Simulation summary

* UCr2 in Fd-3m: HSE06 (remark: without LO-TO splitting) highest optical phonon frequency at Γ 382 cm^-1
* Ni2Co3In3 in P-62m, same cell size and shape as Pd2Co3In3: PBEsol density of states N(E) averaged over approximately EF ± 0.2 eV 1.258 states/eV per atom, spin polarization near EF -66.03 %, highest spin magnetic moment among all atomic sites 1.396 Bohr magnetons
* 4H-SiC: TASK orientationally averaged effective hole mass (harmonic average) 0.594 m₀ [measured: hole mass 1 m_e (4H, density-of-states)]
* Al4BP5 in R3m: PET-OMAD-S (machine-learned potential) volume 18.7 Å³ per atom
* BaV3O8 in C2/m, -1% biaxial strain in the (001) plane: BEEF-vdW (remark: doubtful: the average over energy may be far from the value at the Fermi level itself, and can even change the other way) density of states N(E) averaged over approximately EF ± 0.4 eV 0.283 states/eV per atom
* C14H4Se12 in P2_1: r2SCAN+D4 (remark: doubtful: it includes the strain energy of another functional's geometry) ΔEf 0.46 eV per atom
* UPdGe in P-62m: r2SCAN volume 20.1 Å³ per atom
* Ca2Ni6GaC in R-3m: BLYP (remark: doubtful: it includes the strain energy of another functional's geometry) ΔEf -0.32 eV per atom